Calculated properties

[r2SCAN with HSE06 band edges + a polaron self-interaction correction] B-Nb2O5, In-for-Nb substitution (remark: a charge may not be stable; the host's gap is unsure; the carriers probably lie mostly on the host's atoms): charge-state transition level (-/2-) referenced to the VBM = 1.11 eV, charge-state transition level (-/2-) under the CBM = 2.95 eV